DFT results

r²SCAN predicts that monoclinic IrLa3C4 (C2/m, No. 12) has an E_form of -0.44 eV atom⁻¹. r2SCAN+rVV10 gives Rb2YbMgSb2 (P-4m2) an occupied Sb 5s band centre relative to the VBM of -9.41 eV, a Sb 5p orbital occupancy per atom of 4.4 and an occupied Sb 5p band centre relative to the VBM of -2.47 eV. r²SCAN predicts that Sc6AsS4 (Cmcm) has an imaginary part of the interband dielectric function at 3 eV of 3.7 and an imaginary part of the interband dielectric function at 5 eV of 6.2. r²SCAN predicts that cubic RhRuMnTi (F-43m, No. 216) has a magnetization M of 0.00 Bohr magnetons per atom. r²SCAN gives tetragonal AlPdNb2 (P4/mmm, No. 123) a λ_dip (reflectance) of 510 nm and a dip reflectance of 53 %. r²SCAN gives tetragonal MoLi2SiN4 (I-4, No. 82) a splitting of the top two valence bands of 0.26 eV. r2SCAN shifted to the HSE06 gap gives triclinic V6Mg2Cu4O21 (P1, No. 1) a direct absorption onset at α = 1 μm⁻¹ of 3.61 eV, a calculated absorption edge offset above Eg of 0.25 eV, a direct absorption onset at α = 10 μm⁻¹ of 3.85 eV, a direct-transition absorption coefficient α(589 nm) of 0.00 per μm and a limiting efficiency of a 0.5-micrometre-thick solar cell based on the direct absorption spectrum of 0.9 %. r²SCAN predicts that LaCuAl2Si (I4mm) has a mean net atomic charge of La from Bader analysis of 1.41 e, a mean net atomic charge of Cu from Bader analysis of -1.96 e, a mean net atomic charge of Al from Bader analysis of 1.25 e and a mean net atomic charge of Si from Bader analysis of -1.94 e. r²SCAN predicts that CaPtInSn (Cmc21) has an imaginary part of the interband dielectric function at 3 eV of 13 and an imaginary part of the interband dielectric function at 5 eV of 6.3. r²SCAN predicts that rhombohedral In4Pt2PdBa (R-3m, No. 166) has a Ba 5d contribution to N(EF) in states per eV per Ba atom of 0.37, a Pd 4d contribution to N(EF) in states per eV per Pd atom of 0.18, a Pt 5d contribution to N(EF) in states per eV per Pt atom of 0.23, an In 5s contribution to N(EF) in states per eV per In atom of 0.056 and an In 5p contribution to N(EF) in states per eV per In atom of 0.29. r²SCAN predicts that Sr3Ag4Ga2 (C2/m) has an imaginary part of the interband dielectric function at 0.5 eV of 76, an imaginary part of the interband dielectric function at 0.75 eV of 61, an imaginary part of the interband dielectric function at 1 eV of 36, an imaginary part of the interband dielectric function at 1.25 eV of 25, an imaginary part of the interband dielectric function at 1.5 eV of 19 and an imaginary part of the interband dielectric function at 2 eV of 13. r²SCAN predicts that hexagonal TcRb2H9 (P-62m, No. 189) has a valence-band hole effective mass within the ab plane of 31 m0 and a m*h,∥c of 5.3 m0. r²SCAN predicts that orthorhombic Al10Co2La (Cmcm, No. 63) has an imaginary part of the interband dielectric function at 3 eV of 24 and an imaginary part of the interband dielectric function at 5 eV of 7.9. r2SCAN+U+rVV10 predicts that monoclinic MnAgCl5 (Cc, No. 9) has a silver electric field gradient (Vzz) of -6.17 ×10²¹ V/m², an Ag quadrupolar asymmetry parameter ηQ of 0.70, a manganese electric field gradient (Vzz) of -1.37 ×10²¹ V/m², a Mn quadrupolar asymmetry parameter ηQ of 0.89, an abs(CQ) for Mn of 11.0 MHz and a maximum manganese nuclear quadrupole resonance (NQR) frequency of 2.95 MHz. r²SCAN gives orthorhombic AuCu6Ge2 (Immm, No. 71) an imaginary part of the interband dielectric function at 3 eV of 12 and an imaginary part of the interband dielectric function at 5 eV of 8.1. r²SCAN predicts that Y5NiRh4 (P4/mmm) has a bulk modulus K of 110 GPa. r2SCAN+rVV10 gives monoclinic C13H13ClN2O2 (P21, No. 4) a chlorine electric field gradient (Vzz) of 35.1 ×10²¹ V/m², a Cl quadrupolar asymmetry parameter ηQ of 0.10, an abs(CQ) for Cl of 69.4 MHz and a maximum chlorine nuclear quadrupole resonance (NQR) frequency of 34.8 MHz. r2SCAN+U gives tetragonal FeZnBi2O6 (P4mm, No. 99) a Bi 6s contribution to N(EF) in states per eV per Bi atom of 0.036, a Bi 6p contribution to N(EF) in states per eV per Bi atom of 0.005, a Zn 3d contribution to N(EF) in states per eV per Zn atom of 0.011, a Fe 3d contribution to N(EF) in states per eV per Fe atom of 0.042 and an O 2p contribution to N(EF) in states per eV per O atom of 0.082. r²SCAN gives orthorhombic Sn2GaMg (Cmmm, No. 65) a density of states at the Fermi level with spin-orbit coupling of 0.41 per eV per atom. r²SCAN gives trigonal Ca10As6O24Se (P-3, No. 147) an As 4s orbital occupancy per atom of 0.5, an occupied As 4s band centre relative to the VBM of -8.99 eV, an As 4p orbital occupancy per atom of 1.2, an occupied As 4p band centre relative to the VBM of -5.56 eV, an O 2p orbital occupancy per atom of 5.1 and an occupied O 2p band centre relative to the VBM of -3.26 eV. r²SCAN predicts that spinel Rh2NiS4 has a Ni 3d orbital occupancy per atom of 8.7, an occupied Ni 3d band center relative to the Fermi level of -2.02 eV, a Rh 4d orbital occupancy per atom of 7.8, an occupied Rh 4d band center relative to the Fermi level of -2.98 eV, a S 3p orbital occupancy per atom of 4.4 and an occupied S 3p band center relative to the Fermi level of -4.34 eV. r2SCAN+rVV10 gives C10H6Cl3NO2S (P-1) an average Bader volume per C atom of 8.7 Å³, an average Bader volume per H atom of 6.5 Å³, an average Bader volume per O atom of 16.0 Å³, an average Bader volume per N atom of 15.1 Å³, an average Bader volume per S atom of 21.1 Å³ and an average Bader volume per Cl atom of 28.3 Å³. HSE predicts that monoclinic CrSr2Cl6 (P21/c, No. 14) has a largest magnitude of the magnetisation integrated over one Cr-centred atomic sphere of 3.43 μ_B. r²SCAN predicts that NbCoB3 (Cmcm) has a mean net atomic charge of Nb from Bader analysis of 1.48 e, a mean net atomic charge of Co from Bader analysis of 0.24 e and a mean net atomic charge of B from Bader analysis of -0.57 e. r²SCAN gives cubic GaRhCoTa (F-43m, No. 216) an E_form of -0.51 eV atom⁻¹. r²SCAN predicts that tetragonal Pt5Pd2Sc (I4/mmm, No. 139) has a mean net atomic charge of Sc from Bader analysis of 1.72 e, a mean net atomic charge of Pd from Bader analysis of 0.08 e and a mean net atomic charge of Pt from Bader analysis of -0.38 e. r²SCAN gives orthorhombic CoSrGe (Pnma, No. 62) an E_hull of 173 meV per atom, a cohesion energy of 3.77 eV atom⁻¹ and a mass density of 5.03 g/cm³. r²SCAN gives monoclinic Al4Cu2Zr3 (C2/m, No. 12) a stiffness coefficient c11 of 244 GPa, a stiffness coefficient c12 of 70.3 GPa, a stiffness coefficient c13 of 47.2 GPa, a stiffness coefficient c22 of 243 GPa, a stiffness coefficient c23 of 72.0 GPa and a stiffness coefficient c33 of 239 GPa. r2SCAN+U gives monoclinic NiCu2GeO4 (P2/m, No. 10) an avg. spin mag. moment per Ni (own + induced) of 2 μ_B. r²SCAN predicts that Y2WCoSi2C (Cm) has a ħω_p (intraband, unscreened) of 2.42 eV, an unscreened plasma energy (minimum over polarisation directions) of 2.21 eV, a lowest plasmon energy of 17.27 eV, a solar absorptance at zero transmittance of 50 %, a fraction of daylight transmitted by a 10-nm-thick film of 26 % and a hyperbolic bandwidth of 0.00 eV. r²SCAN predicts that monoclinic AuSr2Ge2 (C2/m, No. 12) has an ε′(633 nm) of 6.6 and an imaginary relative permittivity (2nk) at 633 nm of 12. r²SCAN gives monoclinic SnPt2Zr2Ge (Pm, No. 6) an average Bader volume per Zr atom of 14.4 Å³, an average Bader volume per Pt atom of 26.0 Å³, an average Bader volume per Sn atom of 22.7 Å³ and an average Bader volume per Ge atom of 20.2 Å³.